First-principles data

Rb6OTe2 [P-3m1, trigonal]
functional: r²SCAN+D3(BJ)-ATM
remark: doubtful
directionally averaged hole effective mass (harmonic mean): 5.161 m0

Al3In2Sc2N7 [R3m, rhombohedral]
functional: optPBE-vdW
directionally averaged hole effective mass (harmonic mean): 0.648 m0

Sn3S5Se [R3, rhombohedral]
functional: vdW-DF2
directionally averaged hole effective mass (harmonic mean): 0.823 m0

Cd2CuAs2O8 [P-1, triclinic]
functional: GGA-PBEsol
directionally averaged hole effective mass (harmonic mean): 2.839 m0
isotropic shear modulus μ (Hill approximation): 22.68 GPa
VRH-averaged elastic modulus E: 60.66 GPa
largest single-site spin moment (m_max): 0.615 μB
ν_VRH: 0.337
speed of sound (longitudinal, polycrystalline): 4.176 km/s

CdNa2O2 [I4/mmm, tetragonal]
functional: GGA-PBEsol
remark: doubtful
directionally averaged hole effective mass (harmonic mean): 1.742 m0

CaRb2Cl2I2 [I4/mmm, tetragonal]
functional: LMBJ
directionally averaged hole effective mass (harmonic mean): 2.101 m0

Al4ScP5 [I-4, tetragonal]
functional: r²SCAN
remark: doubtful
directionally averaged hole effective mass (harmonic mean): 0.738 m0

RbKAuBi [Ama2]
functional: r²SCAN+D3(BJ)-ATM
directionally averaged hole effective mass (harmonic mean): 1.200 m0

LiCu2VS4 [P-42m]
functional: HLE16
remark: doubtful
directionally averaged hole effective mass (harmonic mean): 1.131 m0

W2ZrO8 [P-3m1, trigonal]
functional: rVV10
remark: doubtful: two programs disagree under rVV10
directionally averaged hole effective mass (harmonic mean): 2.924 m0
C44: -7.62 GPa

BeHgCdSe3 [Imm2]
functional: WC
directionally averaged hole effective mass (harmonic mean): 0.117 m0

Al2GaInSb4 [P-4m2, tetragonal]
functional: GGA-PBEsol
directionally averaged hole effective mass (harmonic mean): 0.087 m0
isotropic shear modulus μ (Hill approximation): 27.14 GPa
VRH-averaged elastic modulus E: 69.13 GPa
C11: 92.57 GPa
C12: 22.25 GPa

AlGa4InN6 [P3m1, trigonal]
functional: TASK
directionally averaged hole effective mass (harmonic mean): 0.702 m0

AlZn2AgO4 [I-42m, tetragonal]
functional: r²SCAN+D4
directionally averaged hole effective mass (harmonic mean): 2.191 m0
max. Γ phonon freq. (computed cell): 741.5 cm-1

GaPOSeS2 [P1, triclinic]
functional: r²SCAN+D3(BJ)
remark: doubtful
directionally averaged hole effective mass (harmonic mean): 1.372 m0

GaAl2N3 [I-4m2], -3% biaxial strain in the (001) plane
functional: LDA
directionally averaged hole effective mass (harmonic mean): 0.601 m0
ΔE vs. the undeformed cell: 18.36 meV atom⁻¹
mean in-plane normal stress in the tension-positive convention: -9.422 GPa

LiNaSe [R-3m, rhombohedral]
functional: GGA-PBEsol
directionally averaged hole effective mass (harmonic mean): 0.631 m0

NbTe2Br2 [P-1, triclinic]
functional: rev-vdW-DF2
directionally averaged hole effective mass (harmonic mean): 1.313 m0
isotropic shear modulus μ (Hill approximation): 14.03 GPa
VRH-averaged elastic modulus E: 35.58 GPa
ν_VRH: 0.268

In2S2Se [Immm, orthorhombic]
functional: rev-vdW-DF2
remark: doubtful: the gap is so narrow that the bands may be inverted
directionally averaged hole effective mass (harmonic mean): 1.051 m0

Cs4Sr4P2BiAs [I4mm, tetragonal]
functional: GGA-PBEsol
remark: doubtful
directionally averaged hole effective mass (harmonic mean): 0.969 m0

Na2K2SiCN4 [Cm, monoclinic]
functional: r²SCAN+D4
remark: doubtful
directionally averaged hole effective mass (harmonic mean): 3.960 m0

La2CF2 [P-3m1]
functional: r²SCAN+SOC
remark: doubtful
directionally averaged hole effective mass (harmonic mean): 2.708 m0

Zn3SnSe3Te [P3m1, trigonal]
functional: r²SCAN
directionally averaged hole effective mass (harmonic mean): 0.272 m0

Mg4CsP3 [P4/mmm, tetragonal]
functional: LDA
directionally averaged hole effective mass (harmonic mean): 0.583 m0

CaZn4Se5 [I-4m2]
functional: optB88-vdW
directionally averaged hole effective mass (harmonic mean): 0.716 m0

GaGd3O6 [R3, rhombohedral]
functional: HSE
remark: doubtful
directionally averaged hole effective mass (harmonic mean): 2.373 m0

ZnMg5Te3Se3 [R3, rhombohedral]
functional: GGA-PBEsol
directionally averaged hole effective mass (harmonic mean): 0.406 m0
isotropic shear modulus μ (Hill approximation): 13.86 GPa
VRH-averaged elastic modulus E: 37.52 GPa
C11: 64.01 GPa
C12: 36.05 GPa
C13: 30.45 GPa

Ba4SrN2S2 [C2/m]
functional: GGA-PBEsol
remark: doubtful
directionally averaged hole effective mass (harmonic mean): 1.487 m0

Al4PAs3 [Amm2, orthorhombic]
functional: r²SCAN
directionally averaged hole effective mass (harmonic mean): 0.287 m0

MgB2Se3S [Cm]
functional: r²SCAN
directionally averaged hole effective mass (harmonic mean): 0.545 m0
max. Γ phonon freq. (computed cell): 737.3 cm-1
mixing energy relative to MgB2S4 and MgB2Se4 in the I4/m structure: 3.463 meV atom⁻¹

Nb2Li4TlKS8 [Pm, monoclinic]
functional: GGA-PBEsol
directionally averaged hole effective mass (harmonic mean): 1.530 m0

PbIrZrLi [F-43m, cubic]
functional: vdW-DF-cx
directionally averaged hole effective mass (harmonic mean): 0.623 m0